Calculated properties

When the (112̄0) face of LaMnSbO₆ (space group P312) (7.7 Å thick) is calculated with HISS, the net magnetization is 0.33 μB per atom.
When Sn replacing Be (SnBe) in B3 beryllium selenide (substitution level 1/16) is calculated with B3LYP (remark: doubtful), the calculated widest band gap in the vicinity of the Fermi level is 2.079 eV. In experiments on undoped BeSe (F-43m), the band gap is 4.2 eV.
When Au replacing Ir (AuIr) (next to 1 Cr and 11 Ir) in CrIr₈ (space group I4/mmm) (substitution level 1/24) is calculated with HSE06, the density of electronic states g(E) within roughly 0.4 eV on either side of the Fermi level is 0.624 states/eV per atom.
We ran r2SCAN on the (100) face of MgZnO₂ (space group P4̄m2) (8.1 Å thick) and found that its ionization potential is 5.74 eV.